{"formula": "W_Al at the Σ5 (210)[001] STGB of CsCl-type NiAl", "case": "substituting for Al 2.1 Å from the boundary plane, one solute atom per 0.73 nm²", "xc": "DFT (r2SCAN)", "remark": "not checked against measurements", "bulk-to-segregation-site energy difference for the solute, substitutional in bulk NiAl as reference (negative = exothermic segregation) [eV]": -0.31}
{"formula": "amorphous Ir45Ta55 with one Ir atom replaced by Sn", "case": "mean over sites", "xc": "RPBE on r²SCAN geometries", "remark": "the same calculation in r2SCAN missed its lab check; a learned potential made the glass; only 2 sites gave a value; sites were chosen for an easy hop of the host's atom", "activation energy offset from iridium self-diffusion by vacancy hopping (migration energy difference minus vacancy binding energy) [eV]": -0.69}
{"formula": "Al8SbAs7", "sg": "No. 216", "case": "Al-site Rh, an ordered alloy, on the 16e site with 3 As + 1 Sb neighbours at a mean 2.49 Å", "xc": "hybrid DFT (HSE06)", "remark": "less sure for a partly filled d or f shell", "ε(+1/0) − Ev [eV]": 0.46, "donor ionization energy (+1/0) [eV]": 1.21, "acceptor ionization energy (0/-1) [eV]": 1.13, "Ec − ε(0/-1) [eV]": 0.54}
{"formula": "gaseous Hf(C2H5)3F", "xc": "ωB97X-D3(BJ)", "magnitude of the dipole moment [D]": 1.39}
{"formula": "a-In-Zn-O (cation ratio In:Zn = 1:2)", "case": "O atom (bonded to 2 In and 2 Zn; 3.09 Å from the defect) at an O vacancy (charge 0; the missing O was bonded to 1 In and 3 Zn; nearest metals Zn at 1.5 Å, Zn at 1.7 Å, Zn at 1.8 Å, In at 2.8 Å and In at 2.9 Å)", "xc": "LAK on r²SCAN geometries", "remark": "such values missed their lab check; a learned potential made the glass", "C_Q(¹⁷O) [MHz]": -3.77}
{"formula": "cubic indium oxide", "case": "complex of In-site Zr and an O self-interstitial, charge 0, spin 1/2, on the In site with 6 O at a mean 2.19 Å, about C1 symmetry, nucleus: O with 3 In at 2.11 to 2.23 Å and 1 Zr at 2.18 Å, 2.49 Å from the atom with the most spin", "xc": "hybrid DFT (HSE06)", "remark": "this charge is never the stable one", "smallest-magnitude principal value of the ¹⁷O hyperfine tensor [MHz]": -2.43, "intermediate-magnitude principal value of the ¹⁷O hyperfine tensor [MHz]": -2.69, "principal component of A(¹⁷O) with the largest absolute value [MHz]": -15.7, "core contribution to the ¹⁷O Fermi contact term [MHz]": 3.47}
{"formula": "homogeneous gas reaction B(CH3)3 + CH3 → B(CH2)(CH3)2 + CH4 (abstraction route)", "xc": "ωB97M-V//ωB97X-D3(BJ)", "heat of reaction ΔH at 298 K [kJ mol⁻¹]": -38.0, "Gibbs free energy of reaction at 100 °C and 1 bar [kJ mol⁻¹]": -37.9, "Gibbs free energy of reaction at 200 °C and 1 bar [kJ mol⁻¹]": -38.2, "Gibbs free energy of reaction at 300 °C and 1 bar [kJ mol⁻¹]": -38.5, "Gibbs free energy of reaction at 400 °C and 1 bar [kJ mol⁻¹]": -38.7}
{"formula": "Ir(111) with 0.25 ML of O in fcc hollows, (2×2)", "case": "band of the symmetric C-H stretch of CH3 bonded to Pt (3 modes per cell) at the reacting site after the step Pt(MeCp)Me3 → C9H15Pt* + H* (Pt(MeCp)Me3 dissociates at a C-H bond of the ring's methyl), 1.0 nm² cell", "xc": "rev-vdW-DF2", "remark": "the product may have lower forms", "mean bond distance of the stretching bonds [Å]": 1.101}
{"formula": "bare (010) β-Ga2O3", "case": "C atom (bonded to O and 2 C, and to O of the surface) of intact adsorbed acetylacetone (enol), coverage 0.73 per nm²", "xc": "PBEsol ΔSCF on r²SCAN+rVV10 geometries", "remark": "not checked against measurements; the surface is metastable, as it has a lower form; at best metastable, as a reacted form is lower; a bond of the surface opens", "C 1s XPS chemical shift with respect to the C atom of gaseous acetylacetone that is bonded to O and 2 C and lies 1.31, 1.38 and 1.49 Å from its non-hydrogen neighbours [eV]": 0.34}
{"formula": "one Sn atom on suspended single-layer 1H-MoSe2 with one O substituting for Se on the upper side", "case": "where it lands from above, in a periodic sheet of 81 atoms", "xc": "HSE06+rVV10 on r²SCAN+rVV10 geometries", "E_HOMO vs. vacuum level on the side with the atom [eV]": -4.39, "energy of the lowest unoccupied state referenced to the atom-side vacuum level [eV]": -3.90}
{"formula": "3C-gallium phosphide", "case": "complex of Ga-site Mg and a P monovacancy, charge -1, spin 1/2, about Cs symmetry, nucleus: P with 4 Ga at 2.36 to 2.41 Å, 2.41 Å from the atom with the most spin", "xc": "r²SCAN on HSE06 geometries", "remark": "the isotropic part lacks core polarization", "A_iso(³¹P) [MHz]": 63.8, "³¹P dipolar HFC A_dip (A∥ = A_iso + 2A_dip) [MHz]": 7.31}
{"formula": "clean rutile GeO2 (110) surface", "case": "ordered monolayer of the thiol C4H10S (R-SH → RS* + H*, R = butyl, H* on a surface anion), 4.2 molecules per nm², 3 per cell", "xc": "rev-vdW-DF2", "remark": "this kind of calculation missed its lab check; sensitive to the slab's thickness; not every molecule is bonded to the surface; protons moved, so the layer isn't quite the equation's product", "SAM thickness (uncoated surface's top atom to molecules' top atom, H atoms excluded) [Å]": 5.7}
{"formula": "diamond-cubic Ge", "sg": "Fd-3m", "case": "interstitial F next to interstitial F, at the measured lattice, charge 0, C2h symmetry, local vibrational mode: the 2nd highest of 4, shared by the defect's F and F", "xc": "DFT-PBEsol", "remark": "the cell may be too small", "ω_harm (64-site cell, 1 k-point) [cm-1]": 368}
{"formula": "O vacancy near the SiO2/polar-Al0.25Ga0.75N interfaces", "case": "1.1 Å into the amorphous SiO2 from interface 2, the N face, (000-1), of Al0.25Ga0.75N against SiO2, total charge 0, reaction: Si-Si + H2O → Si-OH + H-Si", "xc": "r²SCAN+rVV10 + transition-state theory with a kT/h prefactor", "remark": "one path at one site in one model; the bonds that change differ from those named; an end point may not be fully relaxed; more than one step, with one saddle converged; the reactants have a lower arrangement; not checked against measurements", "lg(kf/s⁻¹), ZPE-corrected, at 125 °C": -7.4, "lg(kf/s⁻¹), ZPE-corrected, at 400 °C": 1.1}
{"formula": "purple plague", "sg": "No. 225", "case": "diffusion of interstitial Br, at the highest saddle for diffusion in three dimensions, Br next to 5 Al and 2 Au, host Al displaced off the lattice sites", "xc": "DFT (r2SCAN)", "remark": "rough, from a coarse k-mesh", "defect relaxation volume [Å^3]": 28.7}
{"formula": "a-Ga-Zn-O (cation ratio Ga:Zn = 2:1)", "case": "O atom (bonded to 2 Ga and 1 Zn at 1.86 to 1.97 Å), defect-free, quenched sample 6", "xc": "LAK on r²SCAN geometries", "remark": "such values missed their lab check; a learned potential made the glass", "C_Q(¹⁷O) [MHz]": 4.98}